{"compound": "TiTa₃W₄", "space_group": "Immm", "method": "r2SCAN meta-GGA", "nearest neighbours (W–W) [Å]": 2.74, "nearest neighbours (Ta–W) [Å]": 2.76, "nearest neighbours (Ta–Ta) [Å]": 2.80, "nearest neighbours (Ti–Ta) [Å]": 2.81}
{"compound": "Tl4VBr7", "space_group": "C2/m", "method": "r2SCAN+U+rVV10", "Neel temperature [K]": 5.8, "mean field temperature [K]": 38, "Curie Weiss temperature [K]": -38, "magnon bandwidth [meV]": 9.8, "fastest magnon speed [km/s]": 7.6}
{"compound": "Rh2PdB2", "space_group": "Cc", "method": "r2SCAN meta-GGA", "computed band gap [eV]": 0.00}
{"compound": "KLi2LaSb2", "space_group": "P-3m1", "method": "r2SCAN+rVV10", "distance to the next valence band [eV]": 0.00}
{"compound": "Fe3Sn", "space_group": "Pmmn", "method": "r2SCAN meta-GGA", "plasma frequency [eV]": 5.10, "rms Fermi velocity [×10⁵ m/s]": 5.56, "resistivity times mean free path [×10⁻¹⁶ Ω m²]": 13.9, "lowest plasma frequency [eV]": 4.75, "highest plasma frequency [eV]": 5.57, "resistivity times mean free path along best axis [×10⁻¹⁶ Ω m²]": 11.6}
{"compound": "Li₄ZnNpO₆", "space_group": "C2", "method": "r2SCAN meta-GGA", "electron mass (along b) [m_e]": 5.8, "electron mass (at 2° from the normal to the bc plane) [m_e]": 9.9, "electron mass (at 2° from c) [m_e]": 14}
{"compound": "C₃H₁₀NBr", "space_group": "P2₁/m", "method": "r2SCAN+rVV10", "mean Bader charge (C) [e]": 0.24, "mean Bader charge (H) [e]": 0.11, "mean Bader charge (N) [e]": -1.10, "mean Bader charge (Br) [e]": -0.76}
{"compound": "IrPt₂", "space_group": "I4/mmm", "method": "r2SCAN meta-GGA", "plasma frequency [eV]": 7.81, "rms Fermi velocity [×10⁵ m/s]": 4.45, "resistivity times mean free path [×10⁻¹⁶ Ω m²]": 4.03, "lowest plasma frequency [eV]": 7.81, "highest plasma frequency [eV]": 7.82, "resistivity times mean free path along best axis [×10⁻¹⁶ Ω m²]": 3.94}
{"compound": "Sr₃Pt₃Ga₈", "space_group": "C2/m", "method": "r2SCAN meta-GGA", "interband ε2 (3 eV)": 12, "interband ε2 (5 eV)": 6.9}
{"compound": "SrPuO₄", "space_group": "C2/m", "method": "r2SCAN meta-GGA", "mean electron effective mass [electron masses]": 6.20}
{"compound": "K₄ThPu₃S₈", "space_group": "R3̄m", "method": "r2SCAN+rVV10", "electrons per atom (filled shells, Pu 5f)": 5.5, "band centre from the Fermi level (filled shells, Pu 5f) [eV]": -0.98, "electrons per atom (filled shells, S 3p)": 4.7, "band centre from the Fermi level (filled shells, S 3p) [eV]": -3.89}
{"compound": "K₂TlNpBr₆", "space_group": "P2₁/c", "method": "r2SCAN+rVV10", "sizes of spin moments (with spin-orbit coupling, Np) [μB]": 3.63, "net spin moment (with spin-orbit coupling) [μB per formula unit]": 3.88}
{"compound": "Hf2Cr3Ir", "space_group": "P63/mmc", "method": "r2SCAN meta-GGA", "computed band gap with spin-orbit coupling [eV]": 0.00}
{"compound": "Ca₂GeS₄", "space_group": "P2₁", "method": "HSE06 hybrid DFT", "computed band gap [eV]": 3.53}
{"compound": "C19H16N4S", "space_group": "P-1", "method": "r2SCAN+rVV10", "hole mass (at 28° from [111]) [m_e]": 4.1, "hole mass (at 20° from c) [m_e]": 12, "hole mass (at 19° from [1−1−1]) [m_e]": 20}
{"compound": "Li₄ZnSe₃", "space_group": "Cc", "method": "r2SCAN shifted to the HSE06 gap", "refractive index at long wavelengths": 2.16, "electronic permittivity": 4.65, "refractive index at 589 nm": 2.26, "birefringence at long wavelengths": 0.009, "birefringence at 589 nm": 0.024, "Abbe number": 14}
{"compound": "C₈H₁₁N₇O₅", "space_group": "P1̄", "method": "r2SCAN+rVV10", "electrons per atom (filled shells, C 2p)": 2.6, "band centre from the valence band top (filled shells, C 2p) [eV]": -4.74, "electrons per atom (filled shells, H 1s)": 0.6, "band centre from the valence band top (filled shells, H 1s) [eV]": -5.37, "electrons per atom (filled shells, O 2p)": 4.4, "band centre from the valence band top (filled shells, O 2p) [eV]": -3.22}
{"compound": "Sr₂PtO₄", "space_group": "Cmce", "method": "r2SCAN meta-GGA", "computed least direct gap with spin-orbit coupling [eV]": 0.48}
{"compound": "Ni12SiAs3", "space_group": "P4/mmm", "method": "r2SCAN meta-GGA", "magnetisation [T]": 0.059, "spin polarisation at Fermi level [%]": 16}
{"compound": "C₁₇H₁₄N₂O₄", "space_group": "P1̄", "method": "r2SCAN+rVV10 shifted to the HSE06 gap", "computed onset above band gap [eV]": 0.01, "onset of direct absorption at 10 per μm [eV]": 3.32, "direct absorption at 589 nm [per μm]": 0.00, "efficiency of an ideal solar cell 0.5 μm thick by direct absorption [%]": 3.0}
{"compound": "Ti₄Pd₂Pt₃", "space_group": "C2/m", "method": "r2SCAN meta-GGA", "states at Fermi level with spin-orbit coupling [per eV per atom]": 0.63}
{"compound": "C24H22Na2O12P4", "space_group": "P-1", "method": "r2SCAN+rVV10 shifted to the HSE06 gap", "refractive index at 589 nm (at 15° from b)": 1.65, "refractive index at 589 nm (at 10° from a)": 1.82, "refractive index at 589 nm (at 20° from c)": 2.14}
{"compound": "InAlO₃", "space_group": "R3̄", "method": "r2SCAN meta-GGA", "bulk over shear modulus": 2.15, "longitudinal sound speed [km/s]": 7.53, "transverse sound speed [km/s]": 4.03, "mean sound speed [km/s]": 4.50, "Debye temperature [K]": 612, "minimum lattice thermal conductivity [W/(m K)]": 1.8}
{"compound": "MgHf₄Rh₅", "space_group": "P4/mmm", "method": "r2SCAN meta-GGA", "plasma frequency [eV]": 4.75, "rms Fermi velocity [×10⁵ m/s]": 5.00, "resistivity times mean free path [×10⁻¹⁶ Ω m²]": 11.3, "lowest plasma frequency [eV]": 2.02, "highest plasma frequency [eV]": 5.64, "resistivity times mean free path along best axis [×10⁻¹⁶ Ω m²]": 8.10}